{"compound": "ScZnSr2O5", "space_group": "Cmc2_1, No. 36", "method": "DFT (r2SCAN)", "mean force-constant self-term for Sr [N/m]": 121, "mean force-constant self-term for Zn [N/m]": 169, "mean force-constant self-term for Sc [N/m]": 140, "mean force-constant self-term for O [N/m]": 125}
{"compound": "Al16Pd7Sc6", "space_group": "Fm-3m, No. 225", "method": "DFT (r2SCAN)", "mean force-constant self-term for Sc [N/m]": 96, "mean force-constant self-term for Pd [N/m]": 121, "mean force-constant self-term for Al [N/m]": 122}
{"compound": "MnHf2", "space_group": "Fd-3m, No. 227", "method": "DFT (r2SCAN)", "mean force-constant self-term for Hf [N/m]": 133, "mean force-constant self-term for Mn [N/m]": 117}
{"compound": "LaCuTe2", "space_group": "P2/m", "method": "r2SCAN+rVV10", "mean force-constant self-term for La [N/m]": 104, "mean force-constant self-term for Cu [N/m]": 50, "mean force-constant self-term for Te [N/m]": 93}
{"compound": "OsCa2H6", "space_group": "Fm-3m, No. 225", "method": "DFT (r2SCAN)", "mean force-constant self-term for Ca [N/m]": 93, "mean force-constant self-term for Os [N/m]": 531, "mean force-constant self-term for H [N/m]": 89}
{"compound": "CsAlN4H8", "space_group": "P4/n, No. 85", "method": "r2SCAN+rVV10", "mean force-constant self-term for Cs [N/m]": 35, "mean force-constant self-term for Al [N/m]": 411, "mean force-constant self-term for N [N/m]": 609, "mean force-constant self-term for H [N/m]": 261}
{"compound": "γ-Li3PS4", "method": "DFT (r2SCAN)", "mean force-constant self-term for Li [N/m]": 45, "mean force-constant self-term for P [N/m]": 379, "mean force-constant self-term for S [N/m]": 148}
{"compound": "beta-Zr2N2S", "method": "DFT (r2SCAN)", "mean force-constant self-term for Zr [N/m]": 290, "mean force-constant self-term for N [N/m]": 250, "mean force-constant self-term for S [N/m]": 127}
{"compound": "VOF3", "space_group": "P2_1/c, No. 14", "method": "r2SCAN+rVV10", "mean force-constant self-term for V [N/m]": 764, "mean force-constant self-term for O [N/m]": 346, "mean force-constant self-term for F [N/m]": 172}
{"compound": "Eu(CH3ON)2(HCO2)3", "space_group": "C2", "method": "DFT (r2SCAN)", "mean force-constant self-term for N [N/m]": 900, "mean force-constant self-term for H [N/m]": 239, "mean force-constant self-term for Eu [N/m]": 213, "mean force-constant self-term for C [N/m]": 929, "mean force-constant self-term for O [N/m]": 418}
{"compound": "Pt3CoO8", "space_group": "R-3m, No. 166", "method": "r2SCAN+rVV10", "mean force-constant self-term for Co [N/m]": 472, "mean force-constant self-term for Pt [N/m]": 707, "mean force-constant self-term for O [N/m]": 273}
{"compound": "MgAs2F12", "space_group": "P-1, No. 2", "method": "r2SCAN+rVV10", "mean force-constant self-term for Mg [N/m]": 167, "mean force-constant self-term for As [N/m]": 839, "mean force-constant self-term for F [N/m]": 199}
{"compound": "FeN2", "space_group": "Pnnm", "method": "DFT (r2SCAN)", "mean force-constant self-term for Fe [N/m]": 301, "mean force-constant self-term for N [N/m]": 353}
{"compound": "Sr4CN4", "space_group": "Pnma, No. 62", "method": "DFT (r2SCAN)", "mean force-constant self-term for Sr [N/m]": 106, "mean force-constant self-term for C [N/m]": 820, "mean force-constant self-term for N [N/m]": 268}
{"compound": "CrS2", "space_group": "R3m, No. 160", "method": "r2SCAN+rVV10", "mean force-constant self-term for Cr [N/m]": 290, "mean force-constant self-term for S [N/m]": 172}
{"compound": "RuAg6F12", "space_group": "R-3, No. 148", "method": "DFT (r2SCAN)", "mean force-constant self-term for Ag [N/m]": 94, "mean force-constant self-term for Ru [N/m]": 725, "mean force-constant self-term for F [N/m]": 90}
{"compound": "ordered Mg0.5Hg0.5Se", "space_group": "Pmn2_1, No. 31", "method": "r2SCAN+rVV10", "mean force-constant self-term for Mg [N/m]": 95, "mean force-constant self-term for Hg [N/m]": 70, "mean force-constant self-term for Se [N/m]": 110}
{"compound": "perovskite-type Rh3YB", "method": "DFT (r2SCAN)", "mean force-constant self-term for Y [N/m]": 130, "mean force-constant self-term for Rh [N/m]": 169, "mean force-constant self-term for B [N/m]": 203}
{"compound": "MoV2TiO6", "space_group": "R3, No. 146", "method": "r2SCAN+U", "mean force-constant self-term for Ti [N/m]": 279, "mean force-constant self-term for V [N/m]": 252, "mean force-constant self-term for Mo [N/m]": 344, "mean force-constant self-term for O [N/m]": 197}
{"compound": "δ-ZnAu2(CN)4", "space_group": "C2/c", "method": "DFT (r2SCAN)", "mean force-constant self-term for Zn [N/m]": 178, "mean force-constant self-term for Au [N/m]": 195, "mean force-constant self-term for C [N/m]": 740, "mean force-constant self-term for N [N/m]": 696}
{"compound": "Bi4MnS7", "space_group": "C2/m", "method": "DFT (r2SCAN)", "mean force-constant self-term for Bi [N/m]": 96, "mean force-constant self-term for Mn [N/m]": 60, "mean force-constant self-term for S [N/m]": 83}
{"compound": "BaMg2Al2N4", "space_group": "Cm", "method": "DFT (r2SCAN)", "mean force-constant self-term for Ba [N/m]": 121, "mean force-constant self-term for Mg [N/m]": 195, "mean force-constant self-term for Al [N/m]": 288, "mean force-constant self-term for N [N/m]": 232}
{"compound": "CrLi5Br8", "space_group": "Cmmm, No. 65", "method": "r2SCAN+U", "mean force-constant self-term for Li [N/m]": 21, "mean force-constant self-term for Cr [N/m]": 181, "mean force-constant self-term for Br [N/m]": 59}
{"compound": "CuBa2PO", "space_group": "P2_1/m, No. 11", "method": "DFT (r2SCAN)", "mean force-constant self-term for Ba [N/m]": 75, "mean force-constant self-term for Cu [N/m]": 83, "mean force-constant self-term for P [N/m]": 97, "mean force-constant self-term for O [N/m]": 67}
{"compound": "GaIrTiMg", "space_group": "F-43m, No. 216", "method": "DFT (r2SCAN)", "mean force-constant self-term for Mg [N/m]": 129, "mean force-constant self-term for Ti [N/m]": 201, "mean force-constant self-term for Ir [N/m]": 164, "mean force-constant self-term for Ga [N/m]": 135}
{"compound": "Cr5ZnS8", "space_group": "I-4m2, No. 119", "method": "DFT (r2SCAN)", "mean force-constant self-term for Zn [N/m]": 99, "mean force-constant self-term for Cr [N/m]": 180, "mean force-constant self-term for S [N/m]": 151}
{"compound": "KSbSeS", "space_group": "P-1, No. 2", "method": "r2SCAN+rVV10", "mean force-constant self-term for K [N/m]": 35, "mean force-constant self-term for Sb [N/m]": 134, "mean force-constant self-term for Se [N/m]": 84, "mean force-constant self-term for S [N/m]": 95}
{"compound": "Ba3Sr2CaO6", "space_group": "C2/m", "method": "DFT (r2SCAN)", "mean force-constant self-term for Ba [N/m]": 99, "mean force-constant self-term for Sr [N/m]": 109, "mean force-constant self-term for Ca [N/m]": 94, "mean force-constant self-term for O [N/m]": 73}
{"compound": "Ba2OBr2", "space_group": "Ibam, No. 72", "method": "r2SCAN+rVV10", "mean force-constant self-term for Ba [N/m]": 94, "mean force-constant self-term for O [N/m]": 102, "mean force-constant self-term for Br [N/m]": 35}
{"compound": "Pt2Te", "space_group": "P6_3/mmc, No. 194", "method": "DFT (r2SCAN)", "mean force-constant self-term for Pt [N/m]": 150, "mean force-constant self-term for Te [N/m]": 137}
{"compound": "Mo4MnK4O15", "space_group": "P-3, No. 147", "method": "r2SCAN+U", "mean force-constant self-term for K [N/m]": 41, "mean force-constant self-term for Mn [N/m]": 132, "mean force-constant self-term for Mo [N/m]": 926, "mean force-constant self-term for O [N/m]": 253}
{"compound": "Sc2SeO6", "space_group": "P321, No. 150", "method": "DFT (r2SCAN)", "mean force-constant self-term for Sc [N/m]": 244, "mean force-constant self-term for Se [N/m]": 664, "mean force-constant self-term for O [N/m]": 240}